{"formula": "CsTlClI", "sg": "P4mm", "case": "(110) surface, 7.0 Å film", "xc": "LDA", "electron affinity [eV]": 2.04}
{"formula": "GeSb2SeTe3", "sg": "R3m", "xc": "LAK", "remark": "doubtful: it includes the strain energy of another functional's geometry", "formation energy [eV per atom]": -0.03}
{"formula": "ordered WS0.25Se1.75", "sg": "P3m1", "case": "neutral sulfur interstitial (S(i)), 36 atoms per supercell, pure elements as reference", "xc": "PET-OMat-S+D3(BJ) (machine-learned potential)", "formation energy [eV]": 1.59}
{"formula": "KICl2", "sg": "P21/c", "xc": "PBEsol", "lattice constant a [Å]": 8.354, "lattice constant b [Å]": 10.91, "lattice constant c [Å]": 12.04}
{"formula": "ordered Co2As0.25P0.75", "sg": "Pm", "xc": "PBEsol", "remark": "doubtful", "density of states within about 0.4 eV of the Fermi level [states/eV per atom]": 0.940, "spin polarisation near the Fermi level [%]": -10.80}
{"formula": "ordered Si1.5Ge0.5C", "sg": "C2", "xc": "GFN1-xTB (tight binding)", "remark": "doubtful: it relaxed to a cell whose proportions differ from the given one's by over 8%", "density of states within about 0.4 eV of the Fermi level [states/eV per atom]": 0.158, "energy of mixing from SiGe and SiC in the Imm2 structure [meV/atom]": 63.99}
{"formula": "SnHf (11-20) surface", "sg": "R-3m", "case": "6.4 Å thick film", "xc": "PBEsol", "mean distance to the nearest neighbour [Å]": 2.934, "distance between the film's outermost nuclei [Å]": 4.757, "shortest distance between two atoms [Å]": 2.888}
{"formula": "Sc4AlN5", "sg": "C2/m", "xc": "optB86b-vdW", "remark": "doubtful: it includes the strain energy of another functional's geometry", "formation energy [eV per atom]": -1.95}
{"formula": "ferroelectric TaLiO3 (11-20) surface", "case": "5.1 Å thick film", "xc": "PBEsol", "electron affinity [eV]": 2.46}
{"formula": "CuSr2O4", "sg": "I4/mmm", "xc": "PBE", "remark": "doubtful", "density of states within about 0.4 eV of the Fermi level [states/eV per atom]": 0.433}
{"formula": "rock-salt ZrN", "case": "substitutional sulfur impurity at the nitrogen site (S(N)), substitution level 1/16", "xc": "PBEsol", "substitution energy [eV]": 2.38}
{"formula": "cubic RuTe2", "case": "substitutional indium impurity at the ruthenium site (In(Ru)), 25% In doping", "xc": "PBEsol", "density of states within about 0.4 eV of the Fermi level [states/eV per atom]": 0.416}